Simulation summary

The (110) surface of NiCu3 in P4/mmm (8.8 Å thick) was studied in HISS (remark: doubtful: it includes the strain energy of another functional's geometry), where its surface energy per unit area equals 1.6 J/m².
The (11-20) surface of Cd3HgS2Te2 in P3m1 (10.9 Å thick) was studied in r2SCAN, where its surface energy per unit area equals 0.2 J/m².